{"compound": "ThFeCo4", "space_group": "P-6m2", "method": "r2SCAN", "formation energy [eV per atom]": -0.05}
{"compound": "MgAl2Se2S2", "space_group": "R-3m", "method": "r2SCAN", "formation energy [eV per atom]": -1.28}
{"compound": "Ta2ZnGa2Al3", "space_group": "P-4m2", "method": "r2SCAN", "formation energy [eV per atom]": -0.29}
{"compound": "MnNb3S6", "space_group": "P6322", "method": "r2SCAN+rVV10", "formation energy [eV per atom]": -1.34}
{"compound": "Cs2AgNbTe4", "space_group": "Fddd", "method": "r2SCAN+rVV10", "formation energy [eV per atom]": -0.82}
{"compound": "TaAu4", "space_group": "I4/m", "method": "r2SCAN", "formation energy [eV per atom]": 0.02}
{"compound": "Mn5B6", "space_group": "Cmmm", "method": "r2SCAN", "formation energy [eV per atom]": -0.42}
{"compound": "Ba2MnTe3", "space_group": "Pnma", "method": "r2SCAN+rVV10", "formation energy [eV per atom]": -1.62}
{"compound": "AlPSe2S2", "space_group": "P222", "method": "HSE06", "formation energy [eV per atom]": -0.59}
{"compound": "LaNi2GeH", "space_group": "Cmcm", "method": "r2SCAN", "formation energy [eV per atom]": -0.59}
{"compound": "HfV3O9", "space_group": "Cc", "method": "HSE06", "formation energy [eV per atom]": -2.73}
{"compound": "Mo2Ni3Ge", "space_group": "R-3m", "method": "r2SCAN", "formation energy [eV per atom]": -0.18}
{"compound": "Sc2TeSe2", "space_group": "Immm", "method": "r2SCAN+rVV10", "formation energy [eV per atom]": -1.76}
{"compound": "Li8La4TiNb7O28", "space_group": "Pm", "method": "r2SCAN", "formation energy [eV per atom]": -3.02}
{"compound": "anti-K2NiF4-type Ca4As2O", "method": "r2SCANh", "formation energy [eV per atom]": -1.97}
{"compound": "PdAu", "space_group": "R-3m", "method": "r2SCAN", "formation energy [eV per atom]": -0.07}